Computed values

BEEF-vdW gives neutral Zn on the Cu site (Zn_Cu) in RuCuZn2 (C2/m) (36 atoms per supercell) a density of states within about 0.4 eV of the Fermi level of 0.556 states/eV per atom. HSE03 gives a (010) film of Hf2ZnSi (about 9 Å thick (on the ordered crystal's own axes), with Hg for the outermost Zn) a work function of 4.27 eV. r²SCAN gives a Pb atom occupying a Ge lattice site (Pb_Ge) in La10Ge3As3 (P-62m) (site fraction 1/6) a lattice constant a of 9.128 Å, a lattice constant c of 6.665 Å, a mean distance from the doped site to its 9 nearest neighbours of 3.398 Å and a change in volume per atom of 1.294 %. HSE gives neutral interstitial Ca (Ca_i) in Ca2MgZn3 (R-3m) (24-atom cell, μ_i = μ_i(pure element)) (remark: doubtful: it includes the strain energy of another functional's geometry) a formation energy of 2.56 eV. GGA-PBEsol predicts that a N atom occupying a C lattice site (N_C) (site 1 of 2) in Ti5C4O (R-3m) (site fraction 1/16) has a substitution energy of -1.84 eV. BEEF-vdW predicts that a neutral Ba-on-Au antisite in Ba5AuAg4 (P4/mmm) (40-atom cell, from the pure elements) (remark: doubtful: it includes the strain energy of another functional's geometry) has a formation energy of 2.85 eV. r²SCAN+SOC predicts that the half-Heusler ZrIrAs(110) surface (F-43m) (film thickness 8.6 Å) (remark: doubtful: it includes the strain energy of another functional's geometry) has a surface energy of 1.81 J/m². GW (G₀W₀@r²SCAN) predicts that BaSiO3 (barium metasilicate) (P212121) has a calculated widest gap near the Fermi level of 6.888 eV and a calculated gap between filled and empty levels of 6.888 eV. GGA-PBEsol predicts that Pt substituting for Ni (site 4 of 5) in Ru2Co3Ni5 (P3m1) (6.67% Pt) has a density of states within about 0.4 eV of the Fermi level of 1.273 states/eV per atom, a spin polarisation near the Fermi level of -36.62 %, a net spin moment of the cell of 21.65 μB and a largest spin moment on one atom of 1.773 μB. PET-OMat-S (machine-learned potential) gives HfSc2Ru4In (C2/m) an energy of mixing from Hf3Ru4In and Sc3Ru4In in the R-3m structure of -20.10 meV/atom. rVV10 predicts that a 2D form of PdSeO3 (palladium selenite) (C2/m) (3 ML) has a hole mass (harmonic mean over directions) of 1.841 m_e. HSE predicts that the Au2In6Sn(10-10) surface (P-3m1) (film thickness 12.1 Å) (remark: doubtful: it includes the strain energy of another functional's geometry) has a surface energy of 0.58 J/m². r²SCAN gives a neutral Mg vacancy (V_Mg) in a sheet of Mg2MnI6 (36-atom cell, μ_i = μ_i(pure element)) a formation energy of 4.77 eV. r²SCAN gives the (110) surface of RhCo (I41/amd) (6.4 Å film) a net magnetic moment of 1.57 μB per atom. r²SCAN gives neutral Zn on the Cd site (Zn_Cd) (site 2 of 2) in Cd2ZnS3 (Pmn21) (24-atom cell, μ_i = μ_i(pure element)) a formation energy of -0.23 eV. r²SCAN+SOC gives the La2In(010) surface (Pnma) (film thickness 8.3 Å) a work function of 3.19 eV.